Computed values

Compound & Space group & Method & Bulk modulus B0 [GPa] \\
\hline
CuAuBiSn2 & P3m1 & DFT (PBEsol) & 71 \\
Be2STe & I-42d & DFT (PBEsol) & 76 \\
WPt4Ag3 & I4/mmm & DFT (PBEsol) & 205 \\
TlPdF3 & Pm-3m & BLYP & 64 \\